DFT results

When the GeO₂(101) (rutile structure)–Ni(001) interface is calculated with r2SCAN+rVV10 with HSE06 band edges, the n-type Schottky barrier is 0.87 eV.
We ran r2SCAN+rVV10 on a cubic Li₂O(111)/tetragonal NbBO₄(100) stack and found that its work of separation W_sep is 1.45 J m⁻², its shortest nearest-neighbour distance across the interface is 1.74 angstrom and its interface dipole is -4.69 eV.
When the Ti-terminated PbTiO₃(100) (tetragonal perovskite type)–Pt₃Sn(111) interface is calculated with r2SCAN+rVV10 (remark: this method failed a lab check: a work of adhesion's change between two substrates), the work of separation W_sep is 1.06 J m⁻², the work of adhesion (capped at twice the metal surface energy) is 1.06 J m⁻² and the equilibrium contact angle is 112 degrees.
When Al substituting for Si at the Mo(110)/4H-SiC(0001) interface (0.61×10¹⁴ per cm²) is calculated with r2SCAN (remark: the reference site may not be converged; an idealized interface; this method failed its lab check on Si and Ge), the impurity segregation energy at the interface with respect to the 4H-SiC bulk is -0.75 eV.
We ran HSE06 with spin–orbit coupling on the In₀.₁₂₅Al₀.₈₇₅As₀.₅₆₂₅P₀.₄₃₇₅–InAlP (In content 62.5%) heterointerface (substrate: GaAs(001)) and found that its electron barrier from In₀.₁₂₅Al₀.₈₇₅As₀.₅₆₂₅P₀.₄₃₇₅ into In₀.₆₂₅Al₀.₃₇₅P is 0.218 eV, its hole barrier from In₀.₁₂₅Al₀.₈₇₅As₀.₅₆₂₅P₀.₄₃₇₅ into In₀.₆₂₅Al₀.₃₇₅P is 0.001 eV, its calculated band gap of In₀.₁₂₅Al₀.₈₇₅As₀.₅₆₂₅P₀.₄₃₇₅ is 1.967 eV and its calculated band gap of In₀.₆₂₅Al₀.₃₇₅P is 2.185 eV.
We ran r2SCAN+rVV10 with HSE06 band edges on the trigonal Ta₂C(0001)/monoclinic La₂SiO₅(010) interface (remark: this method failed a lab check: a barrier's change between two metals on one substrate) and found that its n-type Schottky barrier is 2.03 eV and its p-type Schottky barrier is 4.22 eV.
We ran r2SCAN+rVV10 on a hexagonal NiAs(101̄0)/cubic Ge(111) stack (remark: this method failed a lab check: work of separation) and found that its work of separation W_sep is 1.51 J m⁻².
When Si0.6875Ge0.3125/Si0.84375Ge0.15625 on Si0.5Ge0.5(001) is calculated with HSE06 with spin–orbit coupling, the electron barrier from Si₀.₆₈₇₅Ge₀.₃₁₂₅ into Si₀.₈₄₃₇₅Ge₀.₁₅₆₂₅ is -0.125 eV, the hole barrier from Si₀.₆₈₇₅Ge₀.₃₁₂₅ into Si₀.₈₄₃₇₅Ge₀.₁₅₆₂₅ is 0.081 eV, the calculated band gap of Si₀.₆₈₇₅Ge₀.₃₁₂₅ is 0.893 eV and the calculated band gap of Si₀.₈₄₃₇₅Ge₀.₁₅₆₂₅ is 0.849 eV.
We ran r2SCAN+rVV10 with HSE06 band edges on the cubic Pd(110)/orthorhombic InS(100) interface (remark: this method failed a lab check: a barrier's change between two metals on one substrate) and found that its n-type Schottky barrier is 0.34 eV and its p-type Schottky barrier is 1.54 eV.
We ran r2SCAN+rVV10 on P4/nmm CuMnAs(001) on P4/mmm TiAlN2(001) [rock salt (100)] and found that its work of separation W_sep is 2.45 J m⁻², its shortest nearest-neighbour distance across the interface is 2.39 angstrom and its contact potential difference (CPD) is 2.30 eV.
We ran r2SCAN with hybrid band edges on 4H-SiC with an a-Al₀.₉Y₀.₁O₁.₅ overlayer (remark: a learned potential made the glass) and found that its hole barrier from 4H-SiC into Al₀.₉Y₀.₁O₁.₅ is 2.983 eV.
When Fd-3m Si(100) on Pnma GeS(001) is calculated with r2SCAN+rVV10 with HSE06 band edges, the hole barrier from Si into GeS is -0.03 eV and the electron barrier from GeS into Si is -0.60 eV.
When a cubic V₃Si(100)/cubic PbSe(100) stack is calculated with r2SCAN+rVV10 (remark: this method failed a lab check: work of separation), the work of separation W_sep is 1.96 J m⁻².
When a tetragonal TiAl(001)/monoclinic In₂Si₂O₇(110) stack is calculated with r2SCAN+rVV10 (remark: this method failed a lab check: work of separation), the work of separation W_sep is 3.27 J m⁻².
We ran r2SCAN+rVV10 on the GaN(112̄0) (wurtzite type)–Zn(0001) interface and found that its interfacial separation is 2.26 angstrom.
We ran r2SCAN+rVV10 on a cubic HfRu(111)/hexagonal Ru(0001) stack and found that its work of separation W_sep is 4.52 J m⁻², its shortest nearest-neighbour distance across the interface is 2.49 angstrom and its contact potential difference (CPD) is -0.91 eV.
We ran r2SCAN+rVV10 on Cmcm TiSi2(010) on P4/mmm MnGa(001) and found that its work of separation W_sep is 3.75 J m⁻² and its shortest nearest-neighbour distance across the interface is 2.36 angstrom.
When a tetragonal PbTiO₃(100)/tetragonal InGaSb₂(001) [zincblende (100)] stack is calculated with r2SCAN+rVV10, the work of separation W_sep is 0.72 J m⁻², the shortest nearest-neighbour distance across the interface is 1.99 angstrom and the interface dipole is -0.94 eV.
We ran r2SCAN+rVV10 with HSE06 band edges on Fm-3m MnSe(100) on Pna21 CdP2(100) and found that its hole barrier from MnSe into CdP₂ is 0.24 eV and its electron barrier from CdP₂ into MnSe is 0.32 eV.
We ran r2SCAN with HSE06 band edges on Nb₃Pt in contact with 6H-SiC(0001̄) (remark: this method failed its lab check) and found that its n-type Schottky barrier is 0.89 eV and its p-type Schottky barrier is 2.02 eV.
When the MgSTe (Te content 25%)–HgZnSe (Hg content 25%) heterointerface (substrate: InP(001)) is calculated with HSE06 with spin–orbit coupling, the electron barrier from MgS₀.₇₅Te₀.₂₅ into Hg₀.₂₅Zn₀.₇₅Se is -1.236 eV, the hole barrier from MgS₀.₇₅Te₀.₂₅ into Hg₀.₂₅Zn₀.₇₅Se is -0.482 eV, the calculated band gap of MgS₀.₇₅Te₀.₂₅ is 3.087 eV and the calculated band gap of Hg₀.₂₅Zn₀.₇₅Se is 1.369 eV.
We ran r2SCAN+rVV10 on the ZrSi(111) (FeB type)–Ir(111) interface (remark: this method failed its lab check) and found that its work of separation W_sep is 4.51 J m⁻², its work of adhesion (capped at twice the metal surface energy) is 4.51 J m⁻² and its equilibrium contact angle is 56 degrees.
We ran r2SCAN+rVV10 on a tetragonal Ti₅Si₄(001)/tetragonal CdZnTe₂(100) [zincblende (110)] stack (remark: this method failed a lab check: work of separation) and found that its work of separation W_sep is 1.35 J m⁻².
We ran r2SCAN+rVV10 with HSE06 band edges on cubic GaP(110) on orthorhombic PrScO₃(100) (remark: 4f levels left out) and found that its hole barrier from GaP into PrScO₃ is 2.70 eV and its electron barrier from PrScO₃ into GaP is -1.15 eV.
When the LiCl(110) (rock salt type)–Pt₃Sn(111) interface is calculated with r2SCAN+rVV10, the interfacial separation is 2.66 angstrom.
We ran r2SCAN+rVV10 on the LaScO₃(001) (orthorhombic perovskite type)–Sn(100) interface and found that its interfacial separation is 2.15 angstrom.
We ran r2SCAN with dielectric-dependent hybrid r2SCAN band edges on SiO2 on Si0.5Ge0.5(001) (remark: a learned potential made the glass; this method missed its lab check) and found that its hole barrier from Si₀.₅Ge₀.₅ into SiO₂ is 5.75 eV and its E_c(SiO₂) − E_v(Si₀.₅Ge₀.₅) is 3.92 eV.
We ran r2SCAN+rVV10 on a cubic GdSb(100)/hexagonal Ti₃SiC₂(101̄2) stack and found that its work of separation W_sep is 1.52 J m⁻², its shortest nearest-neighbour distance across the interface is 2.14 angstrom and its contact potential difference (CPD) is -0.50 eV.
When cubic AlAs(100) on cubic GaAs(100), fit 2 is calculated with HSE06 (remark: this method missed its lab check), the electron barrier from GaAs into AlAs is 0.10 eV. In experiments on the interface of GaAs with AlAs, the conduction band offset is 0.29 eV (AlAs's edge is the higher, 300 K).
We ran r2SCAN with hybrid band edges on amorphous Ti0.9Tb0.1O1.95 on 4H-SiC (remark: a learned potential made the glass; this method failed a lab check: barrier for electrons; 4f levels left out) and found that its electron barrier from 4H-SiC into Ti₀.₉Tb₀.₁O₁.₉₅ is -0.443 eV.
When P-6m2 WC(10-10) on Pmc21 InGaN2(100) [wurtzite (11-20)] is calculated with r2SCAN+rVV10 (remark: this method failed a lab check: work of separation), the work of separation W_sep is 2.55 J m⁻².
We ran r2SCAN+rVV10 on K(110) on TiSi(110) (FeB structure) and found that its work of separation W_sep is 0.97 J m⁻², its work of adhesion (capped at twice the metal surface energy) is 0.26 J m⁻², its equilibrium contact angle is 0 degrees and its interfacial separation is 2.33 angstrom.